Computed values

* θ-alumina, complex formed by fluorine substituting for oxygen and magnesium substituting for aluminum, ground-state configuration in each charge state: HSE06 (remark: its two charges lie on unlike sites or axes; not checked against measurements) E(0/2-) - E_VBM 6.43 eV, pressure derivative of the (0/-2) level position above the valence-band maximum 14 meV/GPa, pressure coefficient of the depth of the (0/-2) charge transition level below the conduction band edge 31 meV/GPa
* m-hafnium oxide, nickel interstitial, spin-polarized, total moment 1 μB at charge state -1 and 0 μB at charge state -2: r2SCAN (remark: one charge is never the lowest (negative U); this method missed its lab check) E(-/2-) - E_VBM 4.12 eV, E_CBM - E(-/2-) 0.46 eV
* silicon, complex formed by the carbon interstitial and the fluorine interstitial, spin-polarized, total moment 1 μB at charge state 0 and 0 μB at charge state -1: DD-r²SCAN E(0/-) - E_VBM 0.74 eV, E_CBM - E(0/-) 0.41 eV
* zinc oxide, phosphorus substituting for oxygen, spin-polarized, total moment 0 μB at charge state +7 and 1 μB at charge state +6: HSE06 (remark: it has rearranged away from the named sites; the same atoms are lower as another defect; an unsure charge correction) E(7+/6+) - E_VBM 0.25 eV, E_CBM - E(7+/6+) 2.29 eV
* hexagonal molybdenum ditelluride, nitrogen interstitial: r²SCAN+rVV10 with HSE06 band edges (remark: a lower state may be missing) E(+/0) - E_VBM 0.49 eV, E_CBM - E(+/0) 0.70 eV
* CuAu-ordered Ga0.5Al0.5As in P-4m2, No. 115, nickel substituting for aluminum, ordered alloy: r²SCAN with HSE06 band edges (remark: less sure for a partly filled d or f shell; a charge may not be stable; this method missed its lab check) E(-/2-) - E_VBM 1.58 eV, E_CBM - E(-/2-) 0.26 eV
* cubic diamond (carbon), substitutional silver, spin-polarized, total moment 2 μB at charge state -1 and 1 μB at charge state -2: HISS (remark: the spin is unsure; this method missed its lab check) E(-/2-) - E_VBM 4.82 eV, E_CBM - E(-/2-) 1.20 eV
* zinc-blende GaAs in F-43m, Be on Ga's site next to a vacancy of Ga, net spin 3 μB at charge -1 and 2 μB at charge -2, in a metastable form at charge -1: DD-r²SCAN (remark: the spin is unsure; the pair isn't bound at some charges) E(-/2-) - E_VBM 0.38 eV, E_CBM - E(-/2-) 0.97 eV
* one excess Rh atom in amorphous Si-rich silicon nitride (SiN) hydrogenated to 13 at.% H, averaged over the lowest-energy site in each cell: HSE06 on r²SCAN geometries (remark: not checked against measurements; the glass is a bond-switching model; a charge between them is left out, as it didn't stay on the guest; inside a band) E(3+/+) - E_VBM -0.06 eV
* germanium, complex formed by substitutional aluminum and the fluorine interstitial, ground-state configuration in each charge state: r2SCAN E(0/2-) - E_VBM 0.36 eV, pressure derivative of the (0/-2) level position above the valence-band maximum -22 meV/GPa, pressure coefficient of the depth of the (0/-2) charge transition level below the conduction band edge 69 meV/GPa
* ordered Hf0.5Zr0.5O2 in Pc, No. 7, complex formed by fluorine substituting for oxygen and the hydrogen interstitial, O site, 1 Hf + 2 Zr neighbours at a mean 2.11 Å, net moment 1 μB at charge -1 and 0 μB at charge -2: HSE06 (remark: one charge is never the lowest (negative U)) E(-/2-) - E_VBM 4.95 eV, E_CBM - E(-/2-) 0.67 eV
* silicon carbodiimide nitride in Aea2, No. 41, tantalum substituting for silicon: r²SCAN with HSE06 band edges (remark: spin-orbit coupling matters here, and is left out; less sure for a partly filled d or f shell; the carriers may be the host's own; a charge may not be stable; the host's gap may be too narrow; this method missed its lab check) E(-/2-) - E_VBM 4.70 eV, E_CBM - E(-/2-) 1.08 eV
* 4H-silicon carbide in P63mc, No. 186, complex formed by fluorine substituting for carbon and germanium substituting for silicon, ground-state configuration in each charge state: HSE06 (remark: its two charges lie on unlike sites or axes; not checked against measurements) E(3+/+) - E_VBM 0.87 eV, pressure derivative of the (+3/+1) level position above the valence-band maximum -2 meV/GPa, pressure coefficient of the depth of the (+3/+1) charge transition level below the conduction band edge 5 meV/GPa